1. manganese copper nitride (Mn3CuN) (P-4m2, tetragonal): MACE-MPA-0 (machine-learned potential) (remark: doubtful) volume 11.1 Å³ per atom